half-Heusler TiPtGe (F-43m) | r2SCAN | modulus of rigidity: 67 GPa | Young modulus: 178 GPa
Mo₄Nb₅Ti₂ (C2/m, no. 12) | r2SCAN | modulus of rigidity: 35 GPa | Young modulus: 97 GPa
Ba₄Hf₃O₁₀ (I4/mmm, no. 139) | r2SCAN | modulus of rigidity: 82 GPa | Young modulus: 206 GPa
K₂Se₃Sn (P-1, no. 2) | r2SCAN | modulus of rigidity: 7 GPa | Young modulus: 19 GPa
Ca4Nb2O9 (P-3c1) | r2SCAN | modulus of rigidity: 53 GPa | Young modulus: 141 GPa
Co₄CuSe₈ (F-43m, no. 216) | r2SCAN | modulus of rigidity: 22 GPa | Young modulus: 59 GPa
LaPtSi2 (Cmcm) | r2SCAN | modulus of rigidity: 65 GPa | Young modulus: 166 GPa
Zn2As2O7 (C2/c) | r2SCAN | modulus of rigidity: 38 GPa | Young modulus: 96 GPa
BaS₃Te (Pnma, no. 62) | r²SCAN+rVV10 | modulus of rigidity: 17 GPa | Young modulus: 44 GPa
AsGa₆ (R-3m, no. 166) | r2SCAN | modulus of rigidity: 36 GPa | Young modulus: 88 GPa
BaRhP (P213) | r2SCAN | modulus of rigidity: 31 GPa | Young modulus: 83 GPa
La₃ScSe₆ (R-3, no. 148) | r²SCAN+rVV10 | modulus of rigidity: 15 GPa | Young modulus: 41 GPa
GeHfNi (Pnma, no. 62) | r2SCAN | modulus of rigidity: 95 GPa | Young modulus: 240 GPa
Cd₂MgTe₃ (Imm2, no. 44) | r2SCAN | modulus of rigidity: 14 GPa | Young modulus: 37 GPa
GaO₃Sm (Pnma, no. 62) | r2SCAN | modulus of rigidity: 91 GPa | Young modulus: 236 GPa
LaMoN₃ (C2/c, no. 15) | r2SCAN | modulus of rigidity: 38 GPa | Young modulus: 100 GPa